{"compound": "HfZrO4", "space_group": "Pc", "system": "La on Hf's site, net spin 1 μB at charge 0 and 0 μB at charge -1", "method": "HISS", "remark": "the same atoms are lower as another defect; the host also self-traps holes; such values missed their lab check", "vertical photoionization energy for hole emission from charge state 0 [eV]": 2.65}
{"compound": "SiH2CH3 adsorbed on Si-terminated MnP-type RhSi(011) (axes b < a < c) precovered with 12.6 Si per nm²", "system": "slab cell with a surface area of 1.58 nm²", "method": "RPBE//rev-vdW-DF2", "remark": "the same calculation in rev-vdW-DF2 missed its lab check on clean surfaces; the search may have missed a lower arrangement of the layer", "formation energy E_f with respect to gaseous CH4, SiH4 and H2 [eV]": 0.04, "change in adsorption energy relative to the clean surface (positive = weaker binding) [eV]": 0.28}
{"compound": "the reaction cyclo[CCH2CH2CHCCH2CHCH]* → cyclo[CCH2CHCHCCH2CHCH]* + H* on Rh(100)", "method": "optB88-vdW//rev-vdW-DF2", "remark": "the same calculation in rev-vdW-DF2 missed its lab check", "activation barrier relative to the adsorbed reactant [eV]": 0.45}
{"compound": "MoC", "space_group": "P-6m2", "system": "Mg migration by the vacancy mechanism, on Mo's site, paired with a vacancy of Mo", "method": "optB86b-vdW on r2SCAN geometries", "remark": "not checked against measurements", "vacancy–solute binding energy, positive for attraction [eV]": 0.52}
{"compound": "Sn-substituted rutile GeO2 (P42/mnm) ([Sn] = 7.5×10²⁰ cm⁻³, 2.08% of Ge sites)", "system": "non-SOC calculation, ordered array of neutral impurities, host at its undoped r2SCAN lattice constants", "method": "TASK on r2SCAN geometries", "remark": "not checked against measurements", "impurity scattering potential for electrons (rms matrix element times cell volume) at q = 0.62 Å⁻¹ and 1.07 eV from the conduction band edge [eV Å³]": 11}
{"compound": "In-Ga-O in the amorphous phase (In:Ga at. ratio 2:1)", "system": "O atom (bonded to 3 In and 1 Ga at 2.03 to 2.31 Å), quenched structure 6, no defects", "method": "HSE06 on r2SCAN geometries", "remark": "such values missed their lab check; a learned potential made the glass", "nuclear quadrupole coupling constant C_Q of ¹⁷O [MHz]": 2.26}
{"compound": "MnCl2 surface with (10-14) orientation", "system": "reaction Mn(CH3COO)2* → Mn vacancy + Mn(CH3COO)2(g) at a top Mn atom (originally bonded to 5 Cl), 1.58 nm² slab cell", "method": "ωB97M-V//r2SCAN+rVV10", "remark": "not checked against measurements", "etch product desorption energy [eV]": 3.18}
{"compound": "pristine AlN(10-10)", "system": "ordered monolayer of the phosphonic acid C10H6F17O3P (R-PO(OH)2 → RPO3H* + H*, R = 1H,1H,2H,2H-perfluorodecyl, H* on a surface anion), packing density 2.16 molecules/nm², 1 per supercell", "method": "optB88-vdW on rev-vdW-DF2 geometries", "remark": "this kind of calculation missed its lab check; such changes were mostly too negative; protons moved, so the layer isn't quite the equation's product", "coating-induced vacuum level shift without band bending [eV]": 1.37}